Q: What does SevenNet-l3i5 (machine-learned potential) give for a neutral Pd-on-Rh antisite in Fe2RhPd9 (P4/mmm) (48-atom cell, from the pure elements)?
A: The formation energy E_f is -0.4 eV.

Q: What does PBEsol give for a neutral silver monovacancy (site 1 of 2) in magnesium silver manganese oxide MgAg2MnO4 (P2/m) (pure-element reservoirs, 32-atom supercell)?
A: The formation energy E_f is 1.6 eV.

Task: estimate the N12 result for the neutral hydrogen interstitial in Co-Ni-Cu-Al compound Co2NiCuAl4 (P4/mmm) (pure-element reservoirs, 32-atom supercell) (remark: doubtful: it includes the strain energy of another functional's geometry).
Answer: formation energy E_f 0.8 eV

Q: What does mBEEF give for a neutral hafnium monovacancy in Y-Hf-Rh compound Y2HfRh2 (P4/mbm) (pure-element reservoirs, 30-atom supercell) (remark: doubtful: it includes the strain energy of another functional's geometry)?
A: The formation energy E_f is 1.7 eV.

Q: What does SevenNet-l3i5 (machine-learned potential) give for a neutral zinc-on-magnesium antisite defect (site 4 of 4) in ordered Mg0.5Cd0.125Zn0.375O (P3m1) (pure-element reservoirs, 48-atom supercell)?
A: The formation energy E_f is 2.3 eV.

Q: What does PBEsol give for a neutral titanium-on-zirconium antisite defect (site 2 of 2) in ordered Zr0.6Ti0.4N (I4/mmm) (pure-element reservoirs, 50-atom supercell)?
A: The formation energy E_f is 0.1 eV.

Task: estimate the r2SCAN result for a neutral palladium monovacancy (next to 2 Si) in palladium silicide Pd5Si (Cmcm) (Pd-rich environment, 36 atoms per supercell).
Answer: formation energy E_f 1.7 eV

Q: What does LDA give for a neutral Sc interstitial in Sc2C (R-3m) (36-atom cell, Sc-rich) (remark: doubtful: it includes the strain energy of another functional's geometry)?
A: The formation energy E_f is 2.5 eV.

Q: What does HSE06 give for the neutral oxygen interstitial in titanium monosilicide (TiSi) (Cmcm) (Ti-rich environment, 24 atoms per supercell) (remark: doubtful: it includes the strain energy of another functional's geometry)?
A: The formation energy E_f is -1.2 eV.

Q: What does PBEsol give for a neutral oxygen monovacancy (next to 1 Fe and 1 Ta) in barium iron tantalate (Ba2FeTaO6) (P4/mmm) (pure-element reservoirs, 30-atom supercell) (remark: not the ground state)?
A: The formation energy E_f is 4.3 eV.

Task: estimate the r2SCAN result for a neutral silicon monovacancy (site 2 of 2) in SnSi6C7 (R3) (pure-element reservoirs, 28-atom supercell).
Answer: formation energy E_f 7.5 eV

Task: estimate the r2SCAN+SOC result for a neutral barium monovacancy (3-fold site) in barium arsenide Ba5As2 (P-1) (As-rich environment, 28 atoms per supercell) (remark: doubtful: it includes the strain energy of another functional's geometry).
Answer: formation energy E_f -0.3 eV

Q: What does MACE-MPA-0 (machine-learned potential) give for a neutral nickel monovacancy (next to 4 Mn and 8 Ni) in Cr-Mn-Ni compound CrMnNi6 (P4/mmm) (pure-element reservoirs, 32-atom supercell)?
A: The formation energy E_f is 1.7 eV.

Task: estimate the PBEsol result for a neutral Li interstitial in monoclinic Lu2O3 (C2/m) (30-atom cell, Lu-rich).
Answer: formation energy E_f 1.9 eV

Task: estimate the PBEsol result for a neutral indium monovacancy (site 1 of 2) in ordered Sc0.375In0.25Al0.375N (P3m1) (pure-element reservoirs, 48-atom supercell).
Answer: formation energy E_f 6.2 eV

Task: estimate the r2SCAN result for a neutral titanium-on-hafnium antisite defect in Hf4TiCN4 (I4/m) (pure-element reservoirs, 30-atom supercell).
Answer: formation energy E_f 0.1 eV